Task: estimate the r²SCAN result for Sb on the Si site at the coincidence interface between B20 CoSi(001) and Ti-terminated TiN(111) (substitutional at the most loosely packed Si site, 1.15 nm² per solute, 6:15 supercell matching, rotation 0°, in-plane strain in TiN of 1.5% and -2.4%) (remark: not checked against measurements; an idealized interface, with no sites tried inside the TiN; the host has moments that may be an artifact; the interface was relaxed in a higher electronic state).
Answer: solute binding energy relative to a substitutional site in bulk CoSi, negative if bound -1.35 eV